## trigonal Ac<sub>2</sub>AsBrH<sub>2</sub> [P-3m1]
PBEsol results
highest zone-center phonon frequency of the computed cell: 991.1 cm-1

## triclinic BiBrS [P-1]
PET-OMAD-S+D3(BJ) (machine-learned potential) results
highest zone-center phonon frequency of the computed cell: 287.4 cm-1

## tetragonal Cl<sub>4</sub>Cu<sub>2</sub>Fe [I-42m]
HSE06 results
highest zone-center phonon frequency of the computed cell: 325.4 cm-1
largest atomic spin magnetic moment: 3.593 Bohr magnetons

## tetragonal Ag<sub>2</sub>CoS<sub>4</sub>Sn [I-42m], +1.6% equibiaxial strain in (100), other strain components zero
SevenNet-l3i5 (machine-learned potential) results
highest zone-center phonon frequency of the computed cell: 269.7 cm-1
total energy per atom referenced to zero strain: 3.818 meV per atom
average in-plane stress (tensile positive): 1.627 GPa